DFT results

With r2SCAN, we obtain for a Si dangling bond (backed by two Si and one O) near the interface of SiO2 on Si(001) (model 3) (0.8 Å into the Si from interface 2) (remark: one site in one model; the same calculation in HSE06 failed its lab check) a trap energy E$_{T}$ − E$_{V}$ for the +1/0 transition, referenced to the Si valence band of 0.28 eV.
With TASK, we obtain for an N vacancy near the interface of Si4O5N2 on Si(001) (4.1 Å into the amorphous Si4O5N2 from interface 1, at a site bonded to 3 Si) (remark: one site in one model; one charge is only metastable; the defect moves or rebonds away from this site; the same calculation in HSE06 missed its lab check) a trap energy E$_{T}$ − E$_{V}$ for the 0/-1 transition, referenced to the Si valence band of 1.35 eV.
Calculations on an O vacancy near the interface in HfO$_{2}$/SiO$_{2}$/Si(110) (2.2 Å into the amorphous SiO2 from interface 2, the first interface of SiO2 with HfO2, at a site bonded to 1 Hf + 1 Si) with TASK (remark: one site in one model; one charge is only metastable; the same calculation in HSE06 missed its lab check) yield a trap energy E$_{T}$ − E$_{V}$ for the +2/+1 transition, referenced to the Si valence band of -1.27 eV and a trap energy E$_{T}$ − E$_{V}$ for the +1/0 transition, referenced to the Si valence band of -0.76 eV.
Calculations on an O vacancy near the interface of HfO2 on Si(001) (3.2 Å into the amorphous HfO2 from interface 2, the lower (001) face of Si against HfO2, at a site bonded to 3 Hf) with r2SCAN (remark: one site in one model; not converged with the cell's size; a lower structure may be missing; the same calculation in HSE06 missed its lab check) yield a trap energy E$_{T}$ − E$_{V}$ for the +2/+1 transition, referenced to the Si valence band of 0.08 eV.